Computed values

Task: estimate the harmonic transition-state theory on rev-vdW-DF2 result for CH₃C(CH)CH₃* → CH₃C(C)CH₃* + H* on Ir(111) (remark: this method missed its lab check on barriers).
Answer: log10 of the forward rate constant in s⁻¹ at 200 °C 13.0, log10 of the forward rate constant in s⁻¹ at 300 °C 13.1, log10 of the forward rate constant in s⁻¹ at 400 °C 13.1 and log10 of the backward rate constant in site⁻¹ s⁻¹ at 300 °C and unit coverages 6.6

Q: What does harmonic transition-state theory on rev-vdW-DF2 give for the surface reaction CCHC(C)CHCHCC_ads → CCHCCHCHCC_ads + C_ads over Ru(0001) (remark: this method missed its lab check on barriers)?
A: The log10 of the forward rate constant in s⁻¹ at 200 °C is 1.3, the log10 of the forward rate constant in s⁻¹ at 300 °C is 3.5, the log10 of the forward rate constant in s⁻¹ at 400 °C is 5.0 and the log10 of the backward rate constant in site⁻¹ s⁻¹ at 300 °C and unit coverages is 2.4.

Task: estimate the harmonic transition-state theory on r²SCAN+rVV10//rev-vdW-DF2 result for MoCl₄* → MoCl₃* + Cl* on Mo(111) (remark: the same calculation in rev-vdW-DF2 missed its lab check on barriers; it probably has a faster way to split; the saddle is mainly another motion than the bond's breaking; further bonds break past the saddle).
Answer: log10 of the forward rate constant in s⁻¹ at 200 °C 11.6, log10 of the forward rate constant in s⁻¹ at 300 °C 11.7, log10 of the forward rate constant in s⁻¹ at 400 °C 11.8, log10 of the backward rate constant in site⁻¹ s⁻¹ at 300 °C and unit coverages -8.6 and log10 of the reaction probability per gas-surface collision at 300 °C 0.0

Task: estimate the harmonic transition-state theory on RPBE//rev-vdW-DF2 result for the reaction Ni(dmap)* → Ni* + dmap* on Ni(111) (dmap: 1-dimethylamino-2-propoxide) (remark: close to its periodic image, so may depend on the cell's size; no saddle, as the path falls straight to the products).
Answer: log10 of the forward rate constant in s⁻¹ at 200 °C -1.8, log10 of the forward rate constant in s⁻¹ at 300 °C 0.6, log10 of the forward rate constant in s⁻¹ at 400 °C 2.3 and log10 of the backward rate constant in site⁻¹ s⁻¹ at 300 °C and unit coverages 8.1

Task: estimate the harmonic transition-state theory on optB88-vdW//rev-vdW-DF2 result for the reaction IrCl(CO)2* → IrCl(CO)* + CO* on Si-terminated IrSi(011) (axes b < a < c) (remark: the same calculation in rev-vdW-DF2 missed its lab check on barriers).
Answer: log10 of the forward rate constant in s⁻¹ at 200 °C 5.9, log10 of the forward rate constant in s⁻¹ at 300 °C 6.9, log10 of the forward rate constant in s⁻¹ at 400 °C 7.7 and log10 of the backward rate constant in site⁻¹ s⁻¹ at 300 °C and unit coverages 7.8

Task: estimate the harmonic transition-state theory on rev-vdW-DF2 result for Mo(NH)Cl₃* rearrangement to Mo(HCl)NCl₂* over Mo/N-terminated β-Mo₂N(001) (remark: this method missed its lab check on barriers; the program warned about an electronic state; no saddle was found on the path).
Answer: log10 of the forward rate constant in s⁻¹ at 200 °C -8.0, log10 of the forward rate constant in s⁻¹ at 300 °C -3.9 and log10 of the forward rate constant in s⁻¹ at 400 °C -1.1

Task: estimate the harmonic transition-state theory on RPBE//rev-vdW-DF2 result for the reaction CH3C(CH3)NCCH3* → CH3C(CH2)NCCH3* + H* on Al-terminated θ-CuAl2(001).
Answer: log10 of the forward rate constant in s⁻¹ at 200 °C 2.2, log10 of the forward rate constant in s⁻¹ at 300 °C 4.0, log10 of the forward rate constant in s⁻¹ at 400 °C 5.3 and log10 of the backward rate constant in site⁻¹ s⁻¹ at 300 °C and unit coverages 6.0

Task: estimate the harmonic transition-state theory on r²SCAN+rVV10//rev-vdW-DF2 result for the reaction CCHCHCHCCHCHC* → CCHCHCHC* + CHCHC* on Rh(111) precovered with 4.0 N per nm² (1.01 nm² cell) (remark: the same calculation in rev-vdW-DF2 missed its lab check on clean surfaces' barriers; the layer rearranges into a higher form than its reference, and a lower one may exist; the slab's lower magnetic state isn't used).
Answer: log10 of the forward rate constant in s⁻¹ at 200 °C -0.4, log10 of the forward rate constant in s⁻¹ at 300 °C 2.1, log10 of the forward rate constant in s⁻¹ at 400 °C 3.9 and log10 of the backward rate constant in site⁻¹ s⁻¹ at 300 °C and unit coverages 2.7

Q: What does harmonic transition-state theory on rev-vdW-DF2 give for the reaction Al(N(CH3)2)2(CH3)* → Al(N(CH3)2)2* + CH3* on Al-terminated Al3Ti(110) (remark: this method missed its lab check on barriers)?
A: The log10 of the forward rate constant in s⁻¹ at 200 °C is 6.4, the log10 of the forward rate constant in s⁻¹ at 300 °C is 7.7, the log10 of the forward rate constant in s⁻¹ at 400 °C is 8.6, the log10 of the backward rate constant in site⁻¹ s⁻¹ at 300 °C and unit coverages is 8.8 and the log10 of the reaction probability per gas-surface collision at 300 °C is 0.0.

Task: estimate the harmonic transition-state theory on optB88-vdW//rev-vdW-DF2 result for the reaction Ti(CH3CH(CH3)O)* → Ti* + CH3CH(CH3)O* on Si-terminated C54-TiSi2(111) (remark: the same calculation in rev-vdW-DF2 missed its lab check on barriers; no saddle was found on the path).
Answer: log10 of the forward rate constant in s⁻¹ at 200 °C 0.1, log10 of the forward rate constant in s⁻¹ at 300 °C 2.4, log10 of the forward rate constant in s⁻¹ at 400 °C 4.0 and log10 of the backward rate constant in site⁻¹ s⁻¹ at 300 °C and unit coverages 11.3

Q: What does harmonic transition-state theory on rev-vdW-DF2 give for the dissociation of Ta(NH)I₄* into TaNI₄* and H* on N-terminated ε-TaN(101̄1) (remark: this method missed its lab check on barriers; only an estimate, as no saddle converged; further bonds break past the saddle)?
A: The log10 of the forward rate constant in s⁻¹ at 200 °C is 7.1, the log10 of the forward rate constant in s⁻¹ at 300 °C is 8.2, the log10 of the forward rate constant in s⁻¹ at 400 °C is 9.0 and the log10 of the backward rate constant in site⁻¹ s⁻¹ at 300 °C and unit coverages is -0.5.

Task: estimate the harmonic transition-state theory on RPBE//rev-vdW-DF2 result for the elementary step Co(acac)2* → Co(CH₃C(O)CHC(CH₂)O)(acac)* + H* over Co(0001) (acac: acetylacetonate) (remark: it probably has a faster way to split; the reactant is unbound in this method, so this means little).
Answer: log10 of the forward rate constant in s⁻¹ at 200 °C 7.6, log10 of the forward rate constant in s⁻¹ at 300 °C 8.5 and log10 of the forward rate constant in s⁻¹ at 400 °C 9.1

Q: What does harmonic transition-state theory on optB88-vdW//rev-vdW-DF2 give for splitting of chemisorbed SiCl₂I₂ into adsorbed SiClI₂ and a chlorine adatom on Si-terminated MoSi₂(112) with the tetragonal structure (remark: the same calculation in rev-vdW-DF2 missed its lab check on barriers; an adsorbate has partly split; the path may rise further; the barrier may be far too high, as the path may not begin at the reactant's lowest pose; only an estimate, as no saddle converged)?
A: The log10 of the forward rate constant in s⁻¹ at 200 °C is 8.4, the log10 of the forward rate constant in s⁻¹ at 300 °C is 9.2 and the log10 of the forward rate constant in s⁻¹ at 400 °C is 9.8.